compound, case, theory, remark, 0 K thermochemical limit for the reaction [eV]
the gas-phase dissociative electron attachment e⁻ + HfCl3(NSi2H6) → HfCl2(NSi2H6) + Cl⁻, -, B2GP-PLYP-D3(BJ)//ωB97X-D3(BJ), not checked against measurements, 1.83
the gas-phase dissociative electron attachment e⁻ + GeMe2(NH2)2 → GeMe(NH2)2 + CH3⁻, -, B2GP-PLYP-D3(BJ)//ωB97X-D3(BJ), not checked against measurements, 3.34
dissociative electron attachment to gas-phase MoF2(NH2) producing MoF2⁻ and NH2, -, B2GP-PLYP-D3(BJ)//ωB97X-D3(BJ), not checked against measurements; a ground state's spin is unsure, 2.41
gas-phase dissociative ionization e⁻ + AsCl2(NHtBu) → AsCl2⁺ + NHtBu + 2 e⁻, -, B2GP-PLYP-D3(BJ)//ωB97X-D3(BJ), not checked against measurements, 11.46
gas-phase ion-pair formation e⁻ + InHEt → InEt⁺ + H⁻ + e⁻, -, CCSD(T)//ωB97X-D3(BJ), not checked against measurements, 7.66
gas-phase dissociative electron attachment e⁻ + HfCp2H → HfCpH + Cp⁻, -, B2GP-PLYP-D3(BJ)//ωB97X-D3(BJ), not checked against measurements; a ground state's spin is unsure; a structure keeps a stray imaginary mode, 3.24
gas-phase reaction e + AsH2(CF3) → AsH(CF3) + H⁺ + 2e, -, B2GP-PLYP-D3(BJ)//ωB97X-D3(BJ), not checked against measurements, 16.62
gas-phase dissociative ionization e⁻ + AlMe2(CH2Ph) → AlMe(CH2Ph) + CH3⁺ + 2 e⁻, -, ωB97M-V//ωB97X-D3(BJ), not checked against measurements, 13.38
the gas-phase dissociative electron attachment e⁻ + InH2(NiPr2) → InH(NiPr2)⁻ + H, -, ωB97M-V//ωB97X-D3(BJ), not checked against measurements, 1.39
reaction VOF(g) + e⁻ → VO⁺(g) + F(g) + 2e⁻, -, B2GP-PLYP-D3(BJ)//ωB97X-D3(BJ), not checked against measurements, 12.89
gas-phase dissociative ionization e⁻ + V(iPr)Cl3 → VCl3 + iPr⁺ + 2 e⁻, -, B2GP-PLYP-D3(BJ)//ωB97X-D3(BJ), not checked against measurements; spin-contaminated, 8.87
"dissociative electron ionisation of an isolated ScCl molecule into Sc⁺, neutral Cl and 2 outgoing electrons", -, CCSD(T)//ωB97X-D3(BJ), not checked against measurements; a ground state's spin is unsure, 11.09
gas-phase reaction e + CF3CHFCHF2 → CF3CHFCHF + F⁺ + 2e, "parent molecule: 1,1,1,2,3,3-hexafluoropropane", CCSD(T)//ωB97X-D3(BJ), -, 22.32
reaction Re(O)H(g) + e⁻ → ReH⁺(g) + O(g) + 2e⁻, -, ωB97M-V//ωB97X-D3(BJ), "not checked against measurements; includes a large, rough spin-orbit shift; a ground state's spin is unsure", 13.80
gas-phase dissociative ionization e⁻ + SnH3(OiPr) → SnH2(OiPr)⁺ + H + 2 e⁻, -, r2SCAN-D4//ωB97X-D3(BJ), not checked against measurements, 10.19
the gas-phase dissociative electron attachment e⁻ + Mo(NtBu)H2 → Mo(NtBu)H + H⁻, -, PBE0-D3(BJ)//ωB97X-D3(BJ), not checked against measurements, 2.10
gas-phase ion-pair formation e⁻ + TaCl3(OiPr) → TaCl2(OiPr)⁺ + Cl⁻ + e⁻, -, ωB97M-V//ωB97X-D3(BJ), not checked against measurements, 7.46
the gas-phase ion-pair formation e⁻ + Re(OH) → Re⁺ + OH⁻ + e⁻, -, PBE0-D3(BJ)//ωB97X-D3(BJ), "not checked against measurements; includes a large, rough spin-orbit shift", 9.52
the gas-phase dissociative ionization e⁻ + GaMe(nBu) → Ga(nBu)⁺ + CH3 + 2 e⁻, -, PBE0-D3(BJ)//ωB97X-D3(BJ), not checked against measurements, 8.55
"dissociative attachment of a free electron to PdOCl (gas phase, products PdCl⁻ and O)", -, r2SCAN-D4//ωB97X-D3(BJ), not checked against measurements, 1.25
gas-phase ion-pair formation e⁻ + SiH(NEt2)2 → SiH(NEt2)⁻ + NEt2⁺ (rearranged) + e⁻, -, B2GP-PLYP-D3(BJ)//ωB97X-D3(BJ), not checked against measurements, 7.25
"dissociative attachment of a free electron to TaCl4(NC4H8) (gas phase, products TaCl3(NC4H8)⁻ and Cl)", ligand: pyrrolidino, r2SCAN-D4//ωB97X-D3(BJ), not checked against measurements; a ground state's spin is unsure, 3.11
gas-phase reaction e + BFBr → BBr + F⁺ + 2e, -, B2GP-PLYP-D3(BJ)//ωB97X-D3(BJ), not checked against measurements, 22.94
the gas-phase dissociative ionization e⁻ + SiMe(OMe)3 → SiMe(OMe)2 + OCH3⁺ (rearranged) + 2 e⁻, -, CCSD(T)//ωB97X-D3(BJ), not checked against measurements, 12.49
the gas-phase dissociative electron attachment e⁻ + MoCp(CO)2(NO) → Mo(CO)2(NO) + Cp⁻, -, r2SCAN-D4//ωB97X-D3(BJ), not checked against measurements; the double hybrid and the other functionals disagree, 3.13
"dissociative attachment of a free electron to GaF2Br (gas phase, products GaFBr⁻ and F)", -, ωB97M-V//ωB97X-D3(BJ), not checked against measurements, 2.00
polar dissociation of an isolated PH3 molecule to PH2⁺ and H⁻ by electron impact, -, B2GP-PLYP-D3(BJ)//ωB97X-D3(BJ), not checked against measurements, 12.67
the gas-phase dissociative ionization e⁻ + SnH3(tBu) → SnH2(tBu)⁺ + H + 2 e⁻, -, ωB97M-V//ωB97X-D3(BJ), not checked against measurements, 10.03
"dissociative attachment of a free electron to WSCl4 (gas phase, products WCl4⁻ and S)", -, r2SCAN-D4//ωB97X-D3(BJ), not checked against measurements, 2.31
gas-phase ion-pair formation e⁻ + nBuNH2 → CH3CH2CH2CH2NH⁺ (rearranged) + H⁻ + e⁻, parent molecule: butylamine, ωB97M-V//ωB97X-D3(BJ), not checked against measurements, 8.54
the gas-phase dissociative electron attachment e⁻ + ZnCl(NH2) → ZnCl + NH2⁻, -, CCSD(T)//ωB97X-D3(BJ), not checked against measurements, 2.91
gas-phase dissociative ionization e⁻ + Ta(NMe2)2 → Ta(NMe2)⁺ + NMe2 + 2 e⁻, -, ωB97M-V//ωB97X-D3(BJ), not checked against measurements; a ground state's spin is unsure, 10.54